1. La2O2Te in I4/mmm, temperature: 300: Boltzmann equation in r2SCAN mean phonon thermal conductivity at 300 K calculated with the r2SCAN functional 7.7 W m⁻¹ K⁻¹, worst-direction phonon thermal conductivity kph at 300 K (Boltzmann transport, r2SCAN) 3.89 W m⁻¹ K⁻¹, κL,max/κL,min at 300 K (r2SCAN, BTE) 2.47, average phonon broadening relative to mode frequency at 300 K from the BTE with the r2SCAN functional 1.63 %, fraction of the phonon thermal conductivity carried by interband tunneling at 300 K (r2SCAN BTE) 1.47 %
2. BeO in F-43m, temperature: 300: Boltzmann equation in r2SCAN mean phonon thermal conductivity at 300 K calculated with the r2SCAN functional 459.1 W m⁻¹ K⁻¹, worst-direction phonon thermal conductivity kph at 300 K (Boltzmann transport, r2SCAN) 459.08 W m⁻¹ K⁻¹, κL,max/κL,min at 300 K (r2SCAN, BTE) 1.00, average phonon broadening relative to mode frequency at 300 K from the BTE with the r2SCAN functional 0.16 %, fraction of the phonon thermal conductivity carried by interband tunneling at 300 K (r2SCAN BTE) 0.24 % [observed: BeO (P63mc): thermal conductivity 210 W/(m K) (300 K)]